Crystal & Symmetry & Method & Remark & Formation energy [eV per atom] \\
\hline
CuHg2InS4 & Cm & r2SCAN & - & -0.40 \\
Hf3Ti3CN2 & P31m, #157 & HSE06 & doubtful: it includes the strain energy of another functional's geometry & -1.10 \\
Pb3TaTi2O9 & P-3m1, #164 & SCAN & doubtful: it includes the strain energy of another functional's geometry & -2.48 \\
BaGa4O7 & Pmn2_1, #31 & SevenNet-l3i5 (machine-learned potential) & - & -2.06 \\